cubic LiMgAgSn intermetallic [F4̄3m, #216] by r2SCAN meta-GGA → mean atomic volume 18.7 Å³ per atom
hexagonal gadolinium beryllium boride (GdBe₄B) [P6/mmm, #191] by r2SCAN meta-GGA → mean atomic volume 11.1 Å³ per atom
NaLiV2O4 [C2/m] by r²SCAN+U → mean atomic volume 9.7 Å³ per atom
tetragonal palladium indium selenide (Pd₈In₂Se) [P4/mmm, #123] by r2SCAN meta-GGA → mean atomic volume 16.3 Å³ per atom